Simulation summary

With transition-state theory with Eckart tunneling on ωB97M-V//ωB97X-D3(BJ), we obtain for the gas-phase protolysis Ti(CH3)2Cp2 + HCOOH → Ti(HCOO)(CH3)2Cp + CpH (remark: this method missed its lab check on rates; part of the path wasn't followed, so the barrier may be higher) a log10 per-collision reaction probability (HPL, 100 °C) of -18.7, a log10 per-collision reaction probability (HPL, 200 °C) of -16.0, a log10 per-collision reaction probability (HPL, 300 °C) of -14.2 and a log10 per-collision reaction probability (HPL, 400 °C) of -12.8.

Calculations on the reaction GeH3SiH3(g) → GeH2SiH3* + H* (dissociative adsorption) at neighbouring atoms of two dimers in one row (bare Ge and bare Ge) on clean Ge(001)-2×1 (2.56 nm² cell) with transition-state theory on RPBE//r2SCAN+rVV10 (remark: r2SCAN+rVV10 missed its lab check on barriers) yield a log10 of the reaction rate per free site in s⁻¹ from the gas at 1 Torr and 300 °C of -5.6, a log10 of the reaction rate per free site in s⁻¹ from the gas at 1 Torr and 400 °C of -4.6 and a log10 of the reaction rate per free site in s⁻¹ from the gas at 1 Torr and 500 °C of -3.9.

With rev-vdW-DF2, we obtain for the band of the symmetric C-H stretch of CH3 bonded to Si (3 modes per cell) at the reacting site after the step SiMe3(NMe2) → SiMe3* + NMe2* on pristine Cu(111) slab (supercell cross-section 0.9 nm²) (remark: not checked against measurements; the product may have lower forms) an infrared intensity I<sub>⊥</sub> (per cell, field perpendicular to the surface plane) of 7.4 km/mol.

Calculations on a C atom (in C5H12CuSi; bonded to H, C, Si and Cu) of the adsorbed product of the step O-H* + Cu(hfac)(vtms) → O-Cu(vtms)* + Hhfac (vtms = vinyltrimethylsilane) on hydroxylated monoclinic HfO<sub>2</sub>(-111) surface (2.3 terminal OH/nm², 2.3 bridging OH/nm²) (adsorbed at an areal density of 0.76/nm²) with r2SCAN ΔSCF on r2SCAN+rVV10 geometries (remark: not checked against measurements; the product may have lower forms; less sure, as electrons probably drifted into a level that the hole pulls down) yield a core-level C 1s binding-energy shift (relative to C bonded to H, C, Si and Cu in gaseous Cu(hfac)(vtms)) of -0.82 eV and a final-state (screening) part of the C 1s shift (relative to C bonded to H, C, Si and Cu in gaseous Cu(hfac)(vtms)) of -0.89 eV.

Calculations on an O atom (neighbours In at 2.05 Å (which has 5 O), In at 2.07 Å (6 O), In at 2.08 Å (5 O)) in amorphous InGaZnO_x (In/Ga/Zn molar ratio 5/1/6) (defect-free, melt-quenched sample 5, broadened by 1 eV, energy scale aligned to the experimental peak of ZnO) with LAK with a full core hole on r2SCAN geometries (remark: such values missed their lab check; a learned potential made the glass) yield a photon energy at which the O K-edge absorption cross section first reaches 0.25 Mb of 531.35 eV, an O K-edge absorption centroid position in the 528–548 eV window of 538.31 eV, an energy of the 1st of 3 peaks in the oxygen K-edge X-ray absorption spectrum of 533.5 eV, an energy of the 2nd of 3 peaks in the O K-edge XANES of 537.8 eV and a photon energy at the 3rd of 3 O K-edge absorption maxima of 540.2 eV.

Calculations on Ga<sub>Si</sub>-K<sub>i</sub> in alpha-quartz silica (most stable geometry for each charge state) with HSE (remark: the supercell may bias an open shell's anisotropy; depends on the cell's size; not checked against measurements) yield a CTL (+1/0) referenced to the valence band edge, cell volume changed hydrostatically by -1.5% of 0.627 eV, a CTL (+1/0) referenced to the valence band edge, cell volume changed hydrostatically by +1.5% of 0.589 eV, a Fermi level above E<sub>V</sub> at which the stable charge state changes between +1 and 0, with -2% biaxial strain in the (001) plane of 0.646 eV, a Fermi level above E<sub>V</sub> at which the stable charge state changes between +1 and 0, with +2% biaxial strain in the (001) plane of 0.550 eV, an ε(+1/0) − E<sub>VBM</sub> for the lowest-energy orientation under [100] uniaxial stress at -1% strain of 0.643 eV and an ε(+1/0) − E<sub>VBM</sub> for the lowest-energy orientation under [100] uniaxial stress at +1% strain of 0.583 eV.

With PBEsol on r2SCAN geometries, we obtain for the Pt<sub>Ta</sub> defect in N6 Ta5 in #193 (lowest-energy inequivalent site) (remark: not checked against measurements) a defect formation energy of dissolved Pt, chemical potentials fixed by bulk Pt and bulk Ta of 5.13 eV.

With HSE06 ΔSCF on r2SCAN geometries, we obtain for Cd<sub>In</sub>-Sn<sub>In</sub> in ZB indium phosphide (charge 0, atom: Cd with 4 P at 2.54 to 2.58 Å, part of the defect) (remark: such values missed their lab check, which had only other elements; one k-point can split like atoms by about 0.3 eV) a Cd 3d XPS chemical shift vs. Cd on the In site (q = -1) of 0.30 eV.